Calculated properties

## α-V<sub>2</sub>O<sub>5</sub> (#59)
r²SCAN, of the electrons alone, at long wavelengths results
birefringence: 0.508
refractive index: 2.294
experiment: refractive index = 2.42

## Tl2BrCl (Fm-3m)
r²SCAN, of the electrons alone, at long wavelengths results
birefringence: 0.000
refractive index: 2.324

## lanarkite-type Pb<sub>2</sub>O(SeO<sub>4</sub>)
HSE06, of the electrons alone, at long wavelengths results
birefringence: 0.087
refractive index: 1.942

## SrZn2As2 (P-3m1)
r²SCAN, of the electrons alone, at long wavelengths results
birefringence: 0.170
refractive index: 3.275

## CsBiHgSe3 (Cmcm)
r²SCAN, of the electrons alone results
birefringence: 0.951
refractive index: 2.841

## Na2BeF4 (R-3)
r²SCAN, of the electrons alone, at long wavelengths results
birefringence: 0.004
refractive index: 1.315

## B3 F12 K2 Na1 (#198)
r²SCAN, of the electrons alone, at long wavelengths results
birefringence: 0.000
refractive index: 1.297

## Li2SnO2 (P21/m)
r²SCAN, of the electrons alone results
birefringence: 0.488
refractive index: 2.180

## K2 Ni1 S2 (#71)
r²SCAN, of the electrons alone, at long wavelengths results
birefringence: 0.846
refractive index: 2.263

## Li1 Mg1 O4 P1 (#33)
r²SCAN, of the electrons alone, at long wavelengths results
birefringence: 0.012
refractive index: 1.526

## Cl1 O4 Ta1 (#150)
r²SCAN, of the electrons alone, at long wavelengths results
birefringence: 0.040
refractive index: 1.911

## Cs2 S3 (#36)
r²SCAN, of the electrons alone, at long wavelengths results
birefringence: 0.214
refractive index: 1.924

## PtZrSe4 (P-3m1)
r²SCAN, of the electrons alone, at long wavelengths results
birefringence: 0.971
refractive index: 3.720

## La3AsO4(AsO4)(N3) (P1)
r²SCAN, of the electrons alone, at long wavelengths results
birefringence: 0.141
refractive index: 1.960

## orthorhombic GeSe
r²SCAN, of the electrons alone, at long wavelengths results
birefringence: 0.189
refractive index: 3.563
experiment: refractive index = 4.25 (at 589 nm)

## TlI-type SnS
r²SCAN, of the electrons alone, at long wavelengths results
birefringence: 1.029
refractive index: 4.070
experiment: SnS (orthorhombic): refractive index = 3.6 (single crystal, infrared, extrapolated to zero wavelength, excluding lattice and free-carrier parts, infrared reflection)

## Br1 Cl1 Pb1 (#129)
r²SCAN, of the electrons alone, at long wavelengths results
birefringence: 0.016
refractive index: 2.172

## F2 I1 K1 O2 (#4)
r²SCAN, of the electrons alone, at long wavelengths results
birefringence: 0.095
refractive index: 1.653
experiment: F2 I1 K1 O2 (Pca21): refractive index = 1.554 (at 1064 nm, least principal value)

## Cs1 I3 Pb1 (#194)
r²SCAN, of the electrons alone results
birefringence: 0.076
refractive index: 2.051
experiment: Cs1 I3 Pb1 (phase not stated): refractive index = 2.46 (at 435 nm)

## N1 O1 P1 (#24)
HSE06, of the electrons alone, at long wavelengths results
birefringence: 0.139
refractive index: 1.711

## F2 Hg1 O2 P1 (#2)
r²SCAN, of the electrons alone results
birefringence: 0.284
refractive index: 1.687

## Ca1 La1 N2 Na1 (#156)
r²SCAN, of the electrons alone, at long wavelengths results
birefringence: 0.143
refractive index: 2.526

## Au3 Cs2 P2 Rb1 (#166)
r²SCAN, of the electrons alone, at long wavelengths results
birefringence: 0.437
refractive index: 2.537

## Cs1 Hg1 Te3 Y1 (#63)
r²SCAN, of the electrons alone, at long wavelengths results
birefringence: 0.547
refractive index: 2.609